DFT results

## amorphous InGaZnO₄, In atom (neighbours O at 2.04, 2.13, 2.13, 2.16, 2.28 and 2.65 Å; nearest metal Ga at 2.93 Å; 6.49 Å from the defect) at an O vacancy holding one H (charge 0; as H on metal; the missing O was bonded to 3 In and 1 Zn; nearest metals Zn at 1.8 Å, In at 2.2 Å, In at 2.4 Å, In at 2.6 Å and Zn at 3.0 Å)
HSE06 on r2SCAN geometries results
remark: not checked against measurements; a learned potential made the glass; it may ionize in a larger cell; this method's Ga and In couplings were 30 to 70% too small in two measured radicals; the isotropic part lacks core polarization; this form is never the stable one in HSE06
isotropic ¹¹⁵In hyperfine coupling: 59.3 MHz
principal ¹¹⁵In hyperfine value (smallest in size): 58.1 MHz
principal ¹¹⁵In hyperfine value (middle in size): 58.3 MHz
principal ¹¹⁵In hyperfine value (largest in size): 61.5 MHz